First-principles data

NiGeP (space group #14)
functional: DFT-r2SCAN
P 3p PDOS per atom integrated over occupied states: 3.6
normalized first moment of the occupied P 3p projected density of states about E$_F$: -4.19 eV

Ru$_5$Sc$_2$B$_2$Sb (space group #127)
functional: DFT-r2SCAN
Sc 3d PDOS per atom integrated over occupied states: 1.7
normalized first moment of the occupied Sc 3d projected density of states about E$_F$: -2.09 eV
Ru 4d PDOS per atom integrated over occupied states: 7.4
normalized first moment of the occupied Ru 4d projected density of states about E$_F$: -2.36 eV
B 2p PDOS per atom integrated over occupied states: 2.4
normalized first moment of the occupied B 2p projected density of states about E$_F$: -3.83 eV